Computed values

underdense amorphous InGaZnO4 of density 5.53 g/cm³, In atom (bonded to 6 O at 2.11 to 2.25 Å), quenched, defect-free, sample ID 7 by r²SCAN with semicore states (remark: such values missed their lab check, which had only other elements; a learned potential made the glass) -> C_Q (e²qQ/h) of ¹¹⁵In -120 MHz